First-principles data

Crystal; Symmetry; Functional; DOS near EF (about ±0.2 eV) [states/eV per atom]
ZrTi3Si4; Pm, #6; DFT (LDA); 0.306